Computed values

| Crystal | Symmetry | System | Method | Remark | Isotropic HFCC of ²⁹Si [MHz] | A_dip(²⁹Si) (A∥ = A_iso + 2A_dip) [MHz] |
|---|---|---|---|---|---|---|
| 4H-carborundum | P63mc | pair made of an oxygen interstitial defect and a boron dopant on a silicon site, 4H polytype, charge 0, spin 1/2, on the hexagonal site of Si, about C1 symmetry, nucleus: Si with 4 C at 1.86 to 1.91 Å, 1.86 Å from the atom with the most spin | HSE | the isotropic part lacks core polarization | 23.4 | 0.70 |
| diamond cubic elemental silicon | Fd-3m | pair made of a chromium interstitial defect and a substitutional boron impurity, charge 0, spin 5/2, about C3v symmetry, nucleus: Si with 4 Si at 2.36 to 2.41 Å and 1 Cr at 2.79 Å, 2.79 Å from the atom with the most spin, mean of 3 alike | r2SCAN on HSE06 geometries | the isotropic part lacks core polarization | 0.19 | -1.50 |
| beta-trisilicon tetranitride | - | sulfur dopant on a nitrogen site, charge -2, spin 1/2, on the N site with 3 Si at a mean 1.74 Å, about C1 symmetry, nucleus: Si with 4 N at 1.69 to 1.75 Å, 5.46 Å from the atom with the most spin | PBEsol on HSE06 geometries | this charge is never the stable one; the isotropic part lacks core polarization | -21.0 | -1.08 |
| alpha-quartz SiO2 | P3221 | Fe on Si's site, charge +1, spin 3/2, about C2 symmetry, nucleus: Si with 4 O at 1.60 to 1.69 Å, 3.13 Å from the atom with the most spin, mean of 2 alike | DD-PBE0 on HSE06 geometries | the isotropic part lacks core polarization | -9.42 | -0.92 |